Computed values

compound  space group  system  method  remark  surface energy [J/m²]
In4GaP4As  I-4m2  (100) surface, 4.1 Å film  GGA-PBEsol  -  0.56
MgVN2  R-3m  (11-20) surface, 7.2 Å film  SevenNet-0 (machine-learned potential)  -  1.25
SrPt2Si  P6222  (11-20) surface, 4.1 Å film  PET-OMAD-S (machine-learned potential)  -  1.29
RhCo3  Pm-3m  (311) surface, 5.4 Å film  HSE  doubtful: it includes the strain energy of another functional's geometry  1.96